SCAN+rVV10 run on MgLa3O (space group Pm-3m) finished: volume = 26.4 Å³/atom
BEEF-vdW run on Al1 As1 Ga2 Sb2 (space group No. 156), +2.25% axial strain in the [0001] direction finished: volume = 28.9 Å³/atom
PET-MAD-S 1.6 (machine-learned potential) run on Ga1 In2 Te3 (space group No. 164) finished: elastic constant C44 = 22.12 GPa, Poisson's ratio (Hill average) = 0.290, longitudinal speed of sound in a polycrystal = 3.125 km/s, transverse speed of sound in a polycrystal = 1.699 km/s, elastic Debye temperature = 184.5 K
HSE06 hybrid DFT run on SrInO3 (space group Pm-3m) finished: calculated band gap = 0.00 eV
HSE06 hybrid DFT run on β-SrCN2 finished: calculated smallest direct gap = 5.398 eV
r2SCAN meta-GGA run on SrHe2TiF6 (space group Fm-3m), on the lattice of CaHe2TiF6 finished: lowest optical phonon at the zone centre (negative if imaginary) = -99.98 cm⁻¹, mean electronic relative permittivity = 2.100, long-wavelength refractive index (mean over directions) = 1.449, birefringence (extraordinary less ordinary index) = 0.000
HSE06 hybrid DFT run on ScY2AlO6 (space group C2/m), on the lattice of ScIn2AlO6 finished: calculated smallest direct gap = 5.877 eV
DFT (PBEsol) run on C1 La1 Si2 V2 (space group No. 123) finished: formation energy = -0.67 eV/atom